monoclinic zirconium oxide [P21/c, monoclinic], C_{O}-Ti_{Zr}, C1-symmetric defect at the 4-fold O site, q = -2 by r²SCAN (remark: the structure may be metastable in r2SCAN) -> bond length r(C–Ti) in the defect centre 1.886 angstrom, total spin magnetic moment 0 μB